Computed values

Formula  System  Method  Remark  Shortest adsorbate–surface Cl–Zn distance [Å]  Shortest adsorbate–surface Si–O distance [Å]  d_min(H···Cl) for O-H···Cl hydrogen bonds donated by the surface [Å]  Maximum adsorption-induced Si–Cl bond length change [Å]  Maximum adsorption-induced Si–H bond length change [Å]
SiH2Cl2 adsorbed on hydroxylated wurtzite ZnO(0001), with 5.6 bridging OH per nm²  coverage 0.92 per nm², intact  r²SCAN+rVV10  the slab has an unscreened polarization field; at best metastable, as a reacted form is lower in r2SCAN+rVV10; a bond of the surface opens  2.46  1.72  2.19  0.245  0.037